Computed values

MoSi2-type Au2Al (#139), uniaxially strained by +0.8% along [110] by PBEsol -> wavenumber of the lowest-lying optical phonon at the Brillouin zone centre (negative if imaginary) 89.27 cm^-1
K2YScTe4 (P2/m) by HSE06 -> length of lattice vector a 7.606 Å, unit-cell edge length b 4.390 Å, lattice constant c 8.565 Å, crystallographic density Dx 4.391 g/cm3, average nearest-neighbour interatomic distance 3.125 Å, conventional-cell β 107.2 degrees
CuAu-ordered CuAlSe2 (#115), uniaxially strained by +0.8% along [110] by vdW-DF-cx (remark: doubtful: differences from other cells or methods may come from unequal k-meshes, smearings or other settings) -> wavenumber of the lowest-lying optical phonon at the Brillouin zone centre (negative if imaginary) 51.00 cm^-1
GeHgS2 (P-3m1) by r2SCAN -> formation energy per atom -0.19 eV/atom